Calculated properties

Hf3Ta2Ge3 (P63/mcm), Sn substituting for Ge, 1 in 12 by r2SCAN => DOS within ~0.4 eV of EF 0.500 states/eV per atom
Rh12CoNi3 (P4/mmm), Ir substitutional on Rh (Ir_Rh) (site 1 of 5), Ir doping level: 4.17% by r2SCAN (remark: doubtful) => DOS within ~0.4 eV of EF 1.042 states/eV per atom
Nb3Mo3Al2C4 (P3m1), neutral vacancy on the C sublattice (V_C) (site 4 of 4), supercell size: 48 atoms by r2SCAN => DOS within ~0.4 eV of EF 0.470 states/eV per atom
Y8As3Te4S (R-3m), Cl substituting for Te (site 2 of 2), 12.5% Cl by LDA => DOS within ~0.4 eV of EF 0.409 states/eV per atom
Hf13Re2Te10 (I4), far pair by rVV10 => DOS within ~0.4 eV of EF 0.493 states/eV per atom
Y2Hf2N3 (C2/m) by r2SCAN => DOS within ~0.4 eV of EF 0.337 states/eV per atom
Hf2ZrC2 (R-3m), B substitutional on C (B_C), site fraction 1/14 by HSEsol => DOS within ~0.4 eV of EF 0.366 states/eV per atom
Co2ZrSi2 (I4/mmm), W substitutional on Zr (W_Zr), site fraction 1/5 by optB88-vdW => DOS within ~0.4 eV of EF 0.585 states/eV per atom
Mo2Ru3Ni (P-6m2), W substitutional on Mo (W_Mo), W doping level: 12.5% by OFR2 => DOS within ~0.4 eV of EF 1.114 states/eV per atom, spin polarisation near the Fermi level -8.14 %, largest atomic spin magnetic moment 0.370 μ_B
Nb4O5 (P42/nmc), Fe substitutional on Nb (Fe_Nb), site fraction 1/16 by mBEEF (remark: doubtful: the cells may be in different spin or electronic states, so their differences needn't come from the stated change) => DOS within ~0.4 eV of EF 0.273 states/eV per atom
ordered IrGa0.2Al0.8 (P4/mmm), neutral Ir on the Al site (Ir_Al) (site 2 of 2), supercell size: 40 atoms by LDA => DOS within ~0.4 eV of EF 0.440 states/eV per atom
Mo3SnS7Te (P3m1), vanadium substitutional on Mo (site 1 of 3), site fraction 1/9 by rVV10 => DOS within ~0.4 eV of EF 0.186 states/eV per atom